Computed values

tetragonal Rh2 Sn1 Y5 (I4/mcm) by DFT (r2SCAN) → electrons per atom (filled shells, Y 4d) 1.9, band centre from the Fermi level (filled shells, Y 4d) -1.93 eV, electrons per atom (filled shells, Rh 4d) 8.4, band centre from the Fermi level (filled shells, Rh 4d) -2.55 eV, electrons per atom (filled shells, Sn 5s) 1.4, band centre from the Fermi level (filled shells, Sn 5s) -7.65 eV
triclinic C6H18CoHgN4S5Sb2 (P-1) by r2SCAN+rVV10 shifted to the HSE06 gap → refractive index at 589 nm (at 56° from c) 2.26, refractive index at 589 nm (at 34° from c) 2.29, refractive index at 589 nm (at 43° from a) 2.56
monoclinic C14 F8 S4 (P2_1/c) by r2SCAN+rVV10 → mean Bader charge (C) 0.30 e, mean Bader charge (S) 0.27 e, mean Bader charge (F) -0.66 e
FeRh9Pt2 (P4/mmm) by DFT (r2SCAN) → log moment slope with log volume 1.22, hydrostatic bulk modulus 266 GPa
orthorhombic Cu1 La2 S5 Sc1 (Pnma) by DFT (r2SCAN) → mean Bader basin volume (La) 20.2 Å³, mean Bader basin volume (Cu) 12.6 Å³, mean Bader basin volume (Sc) 10.3 Å³, mean Bader basin volume (S) 25.7 Å³
KMoTeO6 (P-31c) by r2SCAN shifted to the HSE06 gap → calculated onset above band gap 0.30 eV, onset of direct absorption at 10 per μm 2.16 eV, direct absorption at 589 nm 0.00 per μm, efficiency of an ideal solar cell 0.5 μm thick by direct absorption 16.4 %
Y2NiRh3Ga4 (P-4m2) by DFT (r2SCAN) → electrons per atom (filled shells, Ga 4s) 1.1, band centre from the Fermi level (filled shells, Ga 4s) -7.11 eV, electrons per atom (filled shells, Ga 4p) 2.2, band centre from the Fermi level (filled shells, Ga 4p) -3.21 eV
CrNi2Si3 (Pmc21) by DFT (r2SCAN) → field gradient Vzz (Cr) -1.70 ×10²¹ V/m², field gradient's asymmetry (Cr) 0.26, quadrupole coupling size (Cr) 6.18 MHz, highest NQR line (Cr) 3.13 MHz